* LuPaAs2 [P4/nmm]: r2SCAN mass per unit volume 9.80 g/cm3, energy relative to competing phases 16 meV/atom, cohesive energy 5.54 eV atom⁻¹, DOS at E_F 0.65 per eV per atom